Q: What does transition-state theory on HSE06-D3(BJ)//r2SCAN+rVV10 give for the reaction N-H* + Ru(tmm)(CO)3 → N-Ru(CO)3(tmm·H)* (Ru(tmm)(CO)3 = tricarbonyl(trimethylenemethane)ruthenium) on aminated m-HfO2(001) with 3.8 bridging NH2/nm² and 3.8 bridging OH/nm² (1.06 nm² slab cell, gas phase at 10 Pa) (remark: r2SCAN+rVV10 missed its lab check on sticking probabilities; a lower, reacted state exists; the slab has a lower form; with estimated vibrations)?
A: The log10[k(250 °C)/s⁻¹] for the adsorbed precursor state reacting is -1.5.

Q: What does rev-vdW-DF2//r2SCAN+rVV10 give for the reaction HfCp2Me2 → Hf(C5H5)Me2* + C5H5* (HfCp2Me2 = bis(cyclopentadienyl)dimethylhafnium) at a full inhibitor layer of acetic acid (bound by AcOH → C2H3O2* + ½ H2; 7.6 per nm²), less one molecule per cell, on pristine Ru(0001) (slab cell with a surface area of 1.57 nm²) (remark: not checked against measurements; a surface atom is drawn up, over an unknown barrier; from a constrained structure, not a true saddle; its electronic state is in doubt)?
A: The ΔETS (vs. separated reactants) is 6.06 eV and the surface reaction barrier starting from the adsorbed state is 6.48 eV.

Task: estimate the transition-state theory on optB88-vdW//r2SCAN+rVV10 result for the reaction Ru(acac)2(CO)2 → C12H13O6Ru* + H* (by C-H scission, with the H going to the surface's N; Ru(acac)2(CO)2 = bis(acetylacetonato)dicarbonylruthenium) at a full inhibitor layer of butanethiol (bound by BuSH → C4H9S* + ½ H2; 5.6 per nm²), less one molecule per cell, on TiN(100) (clean surface) (1.78 nm² slab cell, gas phase at 10 Pa) (remark: not checked against measurements; from a constrained structure, not a true saddle; its electronic state is in doubt; the reference layer relaxed to a lower form; with estimated vibrations).
Answer: log10[k(250 °C)/s⁻¹] for the adsorbed precursor state reacting -35.2

Task: estimate the optB88-vdW//r2SCAN+rVV10 result for WCl5 adsorbed on a full inhibitor layer of butanethiol (bound by BuSH → C4H9S* + ½ H2; 6.1 per nm²) on pristine W(110) (slab cell with a surface area of 1.48 nm²) (remark: not checked against measurements; the adsorbed precursor is ionized, so this holds only at about one per cell).
Answer: adsorption energy of the intact molecule, negative when bound -1.18 eV

Task: estimate the HSE06-D3(BJ)//r2SCAN+rVV10 result for the reaction O-H* + CoCp(CO)2 → O-Co(CO)2* + CpH (CoCp(CO)2 = dicarbonyl(cyclopentadienyl)cobalt) at a full inhibitor layer of acetic acid (bound by AcOH + OH* → C2H3O2* + H2O; 3.4 per nm²) on OH-terminated amorphous SiO2 (4.1 OH nm⁻²) (slab cell with a surface area of 1.45 nm²) (remark: not checked against measurements; from a constrained structure, not a true saddle; one patch of a glass that a learned potential made; the slab has a lower form).
Answer: ΔETS (vs. separated reactants) 2.48 eV, surface reaction barrier starting from the adsorbed state 3.15 eV and ΔETS = ETS(with inhibitor) − ETS(without inhibitor), best site on each surface 1.44 eV